Simulation summary

Ca10InNb5O24 [#1] / r²SCAN / electrons per atom (filled shells, O 2p) 5.1 / band centre from the valence band top (filled shells, O 2p) -1.81 eV
Co2LaSi [#63] / r²SCAN / electrons per atom (filled shells, Si 3p) 3.0 / band centre from the Fermi level (filled shells, Si 3p) -3.33 eV
F5Ni3O [#38] / r²SCAN+U / electrons per atom (filled shells, Ni 3d) 8.1 / band centre from the valence band top (filled shells, Ni 3d) -2.51 eV / electrons per atom (filled shells, O 2p) 4.8 / band centre from the valence band top (filled shells, O 2p) -3.12 eV / electrons per atom (filled shells, F 2p) 5.7 / band centre from the valence band top (filled shells, F 2p) -3.86 eV
Mo13V2 [#2] / r²SCAN / electrons per atom (filled shells, V 3d) 3.8 / band centre from the Fermi level (filled shells, V 3d) -1.95 eV / electrons per atom (filled shells, Mo 4d) 5.2 / band centre from the Fermi level (filled shells, Mo 4d) -2.83 eV
CuGaLaO5Sr [#8] / r²SCAN+U / electrons per atom (filled shells, Ga 4s) 0.5 / band centre from the valence band top (filled shells, Ga 4s) -6.21 eV / electrons per atom (filled shells, Ga 4p) 0.8 / band centre from the valence band top (filled shells, Ga 4p) -3.90 eV / electrons per atom (filled shells, O 2p) 5.0 / band centre from the valence band top (filled shells, O 2p) -2.78 eV
CuIn2PuO8 [P-1] / r²SCAN+U / electrons per atom (filled shells, Cu 3d) 9.0 / band centre from the valence band top (filled shells, Cu 3d) -4.00 eV / electrons per atom (filled shells, In 5s) 0.5 / band centre from the valence band top (filled shells, In 5s) -5.16 eV / electrons per atom (filled shells, In 5p) 0.6 / band centre from the valence band top (filled shells, In 5p) -3.43 eV
Rh3Ta2 [#43] / r²SCAN / electrons per atom (filled shells, Ta 5d) 3.8 / band centre from the Fermi level (filled shells, Ta 5d) -3.18 eV / electrons per atom (filled shells, Rh 4d) 8.2 / band centre from the Fermi level (filled shells, Rh 4d) -3.34 eV
LiSe2Si [#2] / r²SCAN / electrons per atom (filled shells, Si 3p) 2.4 / electrons per atom (filled shells, Se 4p) 4.7 / band centre from the valence band top (filled shells, Se 4p) -2.32 eV
BrCl4I3K8 [#166] / r²SCAN+rVV10 / electrons per atom (filled shells, K 3p) 6.0 / band centre from the valence band top (filled shells, K 3p) -12.18 eV / electrons per atom (filled shells, I 5p) 5.7 / band centre from the valence band top (filled shells, I 5p) -0.59 eV / electrons per atom (filled shells, Br 4p) 5.8 / band centre from the valence band top (filled shells, Br 4p) -0.99 eV
YAsSe [Pnma] / r²SCAN / electrons per atom (filled shells, Y 4d) 1.9 / electrons per atom (filled shells, As 4s) 1.7 / band centre from the Fermi level (filled shells, As 4s) -10.81 eV / electrons per atom (filled shells, As 4p) 3.4 / electrons per atom (filled shells, Se 4p) 4.7 / band centre from the Fermi level (filled shells, Se 4p) -2.75 eV
C30H46 [#2] / r²SCAN+rVV10 / electrons per atom (filled shells, C 2p) 3.2 / band centre from the valence band top (filled shells, C 2p) -4.80 eV / electrons per atom (filled shells, H 1s) 0.7 / band centre from the valence band top (filled shells, H 1s) -4.82 eV
InPaS5Tl2 [#36] / r²SCAN+rVV10 / electrons per atom (filled shells, Pa 6d) 2.7 / electrons per atom (filled shells, Pa 5f) 1.6 / band centre from the valence band top (filled shells, Pa 5f) -2.13 eV / electrons per atom (filled shells, S 3p) 4.5 / band centre from the valence band top (filled shells, S 3p) -2.67 eV
Ca2LaBiN [P4/mmm] / r²SCAN+rVV10 / electrons per atom (filled shells, Bi 6p) 4.3 / band centre from the Fermi level (filled shells, Bi 6p) -3.30 eV / electrons per atom (filled shells, N 2p) 4.5 / band centre from the Fermi level (filled shells, N 2p) -3.48 eV
F6GaLiPd [#163] / r²SCAN / electrons per atom (filled shells, Pd 4d) 8.3 / band centre from the valence band top (filled shells, Pd 4d) -1.16 eV / electrons per atom (filled shells, Ga 4s) 0.4 / band centre from the valence band top (filled shells, Ga 4s) -6.72 eV / electrons per atom (filled shells, Ga 4p) 0.5 / band centre from the valence band top (filled shells, Ga 4p) -4.76 eV
Ge2RuY [#71] / r²SCAN / electrons per atom (filled shells, Y 4d) 2.0 / band centre from the Fermi level (filled shells, Y 4d) -2.48 eV / electrons per atom (filled shells, Ru 4d) 7.5 / band centre from the Fermi level (filled shells, Ru 4d) -2.20 eV / electrons per atom (filled shells, Ge 4s) 1.4 / band centre from the Fermi level (filled shells, Ge 4s) -8.68 eV
IrPdZnIn [F-43m] / r²SCAN / electrons per atom (filled shells, In 5s) 1.2 / band centre from the Fermi level (filled shells, In 5s) -6.99 eV / electrons per atom (filled shells, In 5p) 2.4 / band centre from the Fermi level (filled shells, In 5p) -4.29 eV
AuLa2Pd4Sn3 [#115] / r²SCAN / electrons per atom (filled shells, La 5d) 2.0 / band centre from the Fermi level (filled shells, La 5d) -2.27 eV / electrons per atom (filled shells, La 4f) 0.2 / band centre from the Fermi level (filled shells, La 4f) -1.72 eV / electrons per atom (filled shells, Pd 4d) 9.3 / band centre from the Fermi level (filled shells, Pd 4d) -3.19 eV
KSbSn [#186] / r²SCAN+rVV10 / electrons per atom (filled shells, K 3p) 6.0 / band centre from the valence band top (filled shells, K 3p) -15.16 eV / electrons per atom (filled shells, Sn 5s) 1.6 / band centre from the valence band top (filled shells, Sn 5s) -6.99 eV / electrons per atom (filled shells, Sn 5p) 2.6 / band centre from the valence band top (filled shells, Sn 5p) -2.57 eV
BaCoO4Si [#173] / r²SCAN+U / electrons per atom (filled shells, Ba 5p) 5.9 / band centre from the valence band top (filled shells, Ba 5p) -11.21 eV / electrons per atom (filled shells, Co 3d) 7.2 / band centre from the valence band top (filled shells, Co 3d) -2.45 eV / electrons per atom (filled shells, Si 3p) 0.9 / band centre from the valence band top (filled shells, Si 3p) -4.50 eV
Ge2Rh2U [#129] / r²SCAN / electrons per atom (filled shells, Ge 4s) 1.3 / band centre from the Fermi level (filled shells, Ge 4s) -9.40 eV / electrons per atom (filled shells, Ge 4p) 2.6 / band centre from the Fermi level (filled shells, Ge 4p) -3.68 eV
Co3GeU2 [#194] / r²SCAN / electrons per atom (filled shells, Ge 4s) 1.2 / band centre from the Fermi level (filled shells, Ge 4s) -9.60 eV / electrons per atom (filled shells, Ge 4p) 2.7 / band centre from the Fermi level (filled shells, Ge 4p) -3.80 eV
Co3GaSn5 [#12] / r²SCAN / electrons per atom (filled shells, Sn 5s) 1.5 / band centre from the Fermi level (filled shells, Sn 5s) -7.12 eV / electrons per atom (filled shells, Sn 5p) 2.5 / band centre from the Fermi level (filled shells, Sn 5p) -3.07 eV
CaSiZn11 [#12] / r²SCAN / electrons per atom (filled shells, Zn 3d) 10 / band centre from the Fermi level (filled shells, Zn 3d) -7.94 eV / electrons per atom (filled shells, Si 3p) 4.0 / band centre from the Fermi level (filled shells, Si 3p) -4.33 eV
I4Na2O15U [#5] / r²SCAN / electrons per atom (filled shells, O 2p) 4.8 / band centre from the valence band top (filled shells, O 2p) -2.09 eV